DFT results

crystal, system, theory, remark, result
"copper (100) surface, bare before adsorption, with 3.9 × 10¹⁴ I atoms/cm² adsorbed", "reaction I(g) → I(surface), 1.01 nm² cell", r2SCAN+rVV10, this method missed its lab check, mean ΔE_rxn from zero up to this coverage -3.36 eV
single Mo adatom on monolayer h-BN, -, transition-state theory on r2SCAN+rVV10, "this method missed its lab check on barriers; the prefactor is assumed, and may be tenfold off; only a scale, as the barrier is under 3 kT", jump rate per path along the easiest diffusion direction at 25 °C 5.7e+12 s⁻¹; jump rate per path along the easiest diffusion direction at 100 °C 7.3e+12 s⁻¹; jump rate per path along the easiest diffusion direction at 250 °C 1e+13 s⁻¹; jump rate per path along the easiest diffusion direction at 400 °C 1.4e+13 s⁻¹
hydrogenated amorphous silicon carbon nitride (SiCN:H) with 21 at.% H (model composition Si₄₆N₃₂C₂₆H₂₈), "reaction Si-N + NH3 → Si-NH2 + H-N of one molecule with one Si-N bond, at one 1.81 Å bond picked as typical, with the attacked Si bonded to 3 N and 1 C, and the leaving N to 3 Si at angles of 113° and 121° to the bond", PBE0-D3(BJ) on r2SCAN+rVV10 geometries, not checked against measurements; the glass is a bond-switching model; this glass's gap and easiest reactions may be those of defects, pre-reactive complex energy relative to the separated reactants (free molecule and empty glass) 0.12 eV
Σ9 (111)/(-1-15)[1-10] asymmetric tilt grain boundary in CsCl-type RuAl, -, r2SCAN, not checked against measurements, W_sep 3.76 J/m^2